Computed values

* Cd4SSe2Te in Amm2: DFT (r2SCAN) average electron effective mass 0.10 m₀
* Cs2HfCl4Br2 in I4/mmm: DFT (r2SCAN) (remark: doubtful) average electron effective mass 1.83 m₀
* SnN3Cl in P21/m: WC average electron effective mass 0.65 m₀
* HgZn4S4Te in R3m: r2SCAN+rVV10 average electron effective mass 0.14 m₀
* K2InBr5 in C2: rMS-RPBEl average electron effective mass 0.81 m₀
* BaSr2CaS4 in Cmmm: DFT (r2SCAN) (remark: doubtful) average electron effective mass 0.44 m₀
* PSeCl in P21/m: rVV10 average electron effective mass 0.59 m₀
* Mg2FeH6 in Fm-3m: DFT (PBEsol) average electron effective mass 0.86 m₀